{"compound": "Ti2Al", "space_group": "P-62m, No. 189", "method": "BLYP", "lowest ω_opt(Γ) (< 0 if imaginary) [cm⁻¹]": 150.5}
{"compound": "In2SnTe2S3", "space_group": "P1", "method": "DFT-PBEsol", "formation energy per atom [eV per atom]": -0.27}
{"compound": "SrAg2Au", "space_group": "R3m, No. 160", "method": "rMS-RPBEl", "volume per atom [Å^3/atom]": 25.3}
{"compound": "AuNiO2", "space_group": "P63/mmc, No. 194", "system": "fixed AuRhO2 cell", "method": "r²SCAN-L", "total magnetic moment per atom [μB per atom]": 0.25}
{"compound": "Rh2ZnGe", "space_group": "P4/mmm", "method": "DFT-HSE06", "bulk elastic modulus [GPa]": 198}
{"compound": "KGeSb", "space_group": "P3m1", "method": "WC", "remark": "without LO-TO splitting", "highest-frequency Γ mode without LO–TO splitting [cm⁻¹]": 218}
{"compound": "SbGa3N3As", "space_group": "Cm", "method": "DFT-r2SCAN", "remark": "without LO-TO splitting", "highest-frequency Γ mode without LO–TO splitting [cm⁻¹]": 611}
{"compound": "Mg2CdN2", "space_group": "I4/mmm, No. 139", "method": "DFT-HSE06", "remark": "doubtful", "calculated bandgap [eV]": 0.47}